rev-vdW-DF2 run on clean alpha-Al2O3 (0001), ordered monolayer of the carboxylic acid C7H6O2 (R-COOH → RCOO* + H*, R = phenyl, H* on a surface anion), 5.11 molecules per square nanometre, with 2 in the computational cell (remark: this kind of calculation missed its lab check; such tilts were far too large) finished: avg. tail tilt vs. surface normal = 3.5 deg
rev-vdW-DF2 run on bare Cu(100), ordered monolayer of the alkyne C20H38 (R-C≡CH → RCC* + ½ H2, R = octadecyl), 5.26 molecules per nm², 2 per cell (remark: this kind of calculation missed its lab check; such tilts were far too large) finished: avg. tail tilt vs. surface normal = 27 deg
rev-vdW-DF2 run on bare Ru(0001) surface, ordered monolayer of the thiol C6H6S (R-SH → RS* + ½ H2, R = phenyl), 4.54 molecules per square nanometre, with 2 in the computational cell (remark: this kind of calculation missed its lab check; such tilts were far too large) finished: avg. tail tilt vs. surface normal = 4 deg